Calculated properties

compound, system, method, remark, "common logarithm of the net per-site reaction rate in s⁻¹ at 150 °C, competition from other reactions ignored", "common logarithm of the net per-site reaction rate in s⁻¹ at 250 °C, competition from other reactions ignored", "common logarithm of the net per-site reaction rate in s⁻¹ at 350 °C, competition from other reactions ignored"
non-crystalline HfO₂ with 6.7 surface OH groups per square nanometer, "reaction O-H* + Hf(OiPr)4 → O-Hf(OiPr)3* + iPrOH (Hf(OiPr)4 = tetraisopropoxohafnium) at a full inhibitor layer of bis(dimethylamino)dimethylsilane (bound by SiMe2(NMe2)2 + H* → SiC4H12N* + C2H7N; 1.7 per nm²), lateral cell area 1.19 nm², under 10 Pa of gas", transition-state theory on ωB97M-V//r²SCAN+rVV10, "not checked against measurements; a surface atom is drawn up, over an unknown barrier; crowded by its periodic images; from a constrained structure, not a true saddle; one patch of a glass that a learned potential made; the top may be a constrained point on the way into the layer; with estimated vibrations", -8.0, -7.4, -7.0